compound; system; theory; remark; lower limit of log10 of the uptake rate on Mo(110) over that on Si3N4 (550 °C); upper limit of log10 of the uptake rate on Mo(110) over that on Si3N4 (550 °C)
bare Mo(110) vs. amorphous Si3N4 (4.3 nm⁻² NH2, 4.3 nm⁻² NH); "initial uptake of MoCl5 after the inhibitor 1-octanethiol (100 Pa; a full layer wherever it stays), p_precursor = 10 Pa"; transition-state theory on rev-vdW-DF2//r²SCAN+rVV10 (no better than guessing on published processes); "this method missed its lab check on sticking probabilities; first steps on ideal surfaces, not a film's selectivity; one patch of a glass that a learned potential made; the limits are for a further step that takes 1 s or no time; the slab has a lower form; this approach missed its lab check on selectivity; uptake on Mo(110) is rough; uptake on Si3N4 may be too high"; -18.5; -17.5